Simulation summary

| crystal | space group | system | theory | remark | result |
|---|---|---|---|---|---|
| alpha-quartz SiO₂ | - | palladium incorporated on the silicon sublattice, spin magnetic moments of 1 and 0 μB in charge states -1 and -2, respectively, metastable in charge state -1 | HISS | a lower state was found; such values missed their lab check | vertical emission energy if radiative (electron capture at charge -1) 2.16 eV; vertical photoionization energy (electron release from charge -2) 4.67 eV; vertical emission energy if radiative (hole capture at charge -2) 4.30 eV; vertical photoionization energy (hole release from charge -1) 6.81 eV |
| α-Al₂O₃ | - | iridium interstitial defect, spin-polarized, total moment 1 μB at charge state +2 and 0 μB at charge state +1 | HISS | such values missed their lab check | vertical emission energy if radiative (electron capture at charge +2) 2.08 eV; vertical photoionization energy (electron release from charge +1) 6.18 eV; vertical emission energy if radiative (hole capture at charge +1) 3.27 eV; vertical photoionization energy (hole release from charge +2) 7.37 eV |
| monoclinic HfO₂ | - | copper incorporated on the hafnium sublattice, spin-polarized, total moment 1 μB at charge state -2 and 0 μB at charge state -3 | HISS | such values missed their lab check | vertical emission energy if radiative (electron capture at charge -2) 0.39 eV; vertical photoionization energy (electron release from charge -3) 2.78 eV |
| beta-Si₃N₄ | - | oxygen-hydrogen pair (Oᵢ–Hᵢ), spin magnetic moments of 1 and 0 μB in charge states 0 and -1, respectively, metastable in charge state -1 | r2SCAN | one charge is never the lowest (negative U); such energies were too low in their lab check | vertical emission energy if radiative (electron capture at charge 0) 2.84 eV; vertical photoionization energy (hole release from charge 0) 2.15 eV |
| zinc-blende SiGe | - | fluorine-vacancy pair (Fᵢ–V_Si), ordered compound, not a random alloy, M_tot(q = 0) = 1 μB, M_tot(q = -1) = 2 μB | DD-r2SCAN | the same atoms are lower as another defect; the spin is unsure; such values missed their lab check | vertical emission energy if radiative (electron capture at charge 0) 0.42 eV; vertical photoionization energy (electron release from charge -1) 0.64 eV; vertical emission energy if radiative (hole capture at charge -1) 0.46 eV; vertical photoionization energy (hole release from charge 0) 0.68 eV |
| ZnO | - | palladium incorporated on the zinc sublattice, spin-polarized, total moment 3 μB at charge state +1 and 2 μB at charge state 0 | r2SCAN | such energies were too low in their lab check | vertical emission energy if radiative (electron capture at charge +1) 0.09 eV; vertical photoionization energy (hole release from charge +1) 1.17 eV |
| AlN | - | vacancy-beryllium pair (V_Al–Be_Al), spin magnetic moments of 1 and 0 μB in charge states +1 and 0, respectively, metastable in charge state 0 | r2SCAN | the same atoms are lower as another defect; such energies were too low in their lab check | vertical emission energy if radiative (electron capture at charge +1) 3.21 eV; vertical photoionization energy (electron release from charge 0) 4.36 eV; vertical emission energy if radiative (hole capture at charge 0) 0.54 eV; vertical photoionization energy (hole release from charge +1) 1.69 eV |
| monoclinic HfZrO₄ | Pc | vacancy on the zirconium sublattice, spin magnetic moments of 1 and 0 μB in charge states -3 and -4, respectively, metastable in charge state -4 | HISS | one charge is never the lowest (negative U); such values missed their lab check | vertical emission energy if radiative (electron capture at charge -3) 2.26 eV; vertical photoionization energy (electron release from charge -4) 5.76 eV |
| monoclinic ZrO₂ | - | osmium incorporated on the zirconium sublattice, spin magnetic moments of 1 and 0 μB in charge states -3 and -4, respectively, metastable in charge state -3 | HISS | one charge is never the lowest (negative U); the host also self-traps holes; such values missed their lab check | vertical emission energy if radiative (hole capture at charge -4) 3.96 eV; vertical photoionization energy (hole release from charge -3) 5.93 eV |
| beta-Ga₂O₃ | - | lithium incorporated on the gallium sublattice, Ga site in a shell of 4 O, mean radius 1.84 Å, charge states -1 and -2 with net moments of 1 μB and 0 μB respectively, the -2 state being metastable | DD-r2SCAN | the host also self-traps holes; such values missed their lab check | vertical emission energy if radiative (hole capture at charge -2) 1.25 eV; vertical photoionization energy (hole release from charge -1) 4.10 eV |
| Si | - | substitutional zinc, spin-polarized, total moment 2 μB at charge state 0 and 1 μB at charge state -1 | r2SCAN | the spin is unsure; such energies were too low in their lab check | vertical emission energy if radiative (electron capture at charge 0) 0.53 eV; vertical photoionization energy (electron release from charge -1) 0.61 eV; vertical emission energy if radiative (hole capture at charge -1) 0.16 eV; vertical photoionization energy (hole release from charge 0) 0.24 eV |
| GaN | - | lead incorporated on the gallium sublattice, spin-polarized, total moment 0 μB at charge state +1 and 1 μB at charge state 0 | HISS | such values missed their lab check | vertical emission energy if radiative (electron capture at charge +1) 0.09 eV; vertical photoionization energy (electron release from charge 0) 1.69 eV; vertical emission energy if radiative (hole capture at charge 0) 2.37 eV; vertical photoionization energy (hole release from charge +1) 3.97 eV |
| Ge | - | vacancy-carbon pair (V_Ge–C_Ge), spin-polarized, total moment 0 μB at charge state 0 and 1 μB at charge state -1 | HISS | the spin is unsure; may be a broken-symmetry spin state; such values missed their lab check | vertical emission energy if radiative (electron capture at charge 0) 0.58 eV; vertical photoionization energy (electron release from charge -1) 0.88 eV; vertical emission energy if radiative (hole capture at charge -1) 0.18 eV; vertical photoionization energy (hole release from charge 0) 0.49 eV |
| 4H-SiC | P63mc | Cd on Si's site, on the hexagonal site of Si, net spin 3 μB at charge +1 and 2 μB at charge 0 | HISS | such values missed their lab check | vertical emission energy if radiative (electron capture at charge +1) 2.61 eV; vertical photoionization energy (electron release from charge 0) 3.26 eV; vertical emission energy if radiative (hole capture at charge 0) 0.42 eV; vertical photoionization energy (hole release from charge +1) 1.07 eV |
| monoclinic InGaZnO₄ | P2/m | vacancy-vacancy pair (V_Zn–V_O), no cation disorder, O site with first shell of 2 Ga + 2 Zn at mean distance 1.99 Å, net spin moment 1 μB in charge state +1 and 0 μB in charge state 0 | r2SCAN | one charge is never the lowest (negative U); such energies were too low in their lab check | vertical emission energy if radiative (electron capture at charge +1) 1.37 eV; vertical photoionization energy (hole release from charge +1) 0.42 eV |
| Si2N2O | Cmc21 | Sn on Si's site, net spin 1 μB at charge -1 and 0 μB at charge -2 | DD-r2SCAN | one charge is never the lowest (negative U); such values missed their lab check | vertical emission energy if radiative (electron capture at charge -1) 0.61 eV; vertical photoionization energy (electron release from charge -2) 4.86 eV; vertical emission energy if radiative (hole capture at charge -2) 3.18 eV; vertical photoionization energy (hole release from charge -1) 7.44 eV |
| bixbyite In₂O₃ | Ia3̄ | nickel incorporated on the indium sublattice, In site in a shell of 6 O, mean radius 2.18 Å, charge states 0 and -1 with net moments of 1 μB and 2 μB respectively | HSE06 | the host also self-traps holes; such energies were too low in their lab check | vertical emission energy if radiative (hole capture at charge -1) 0.48 eV |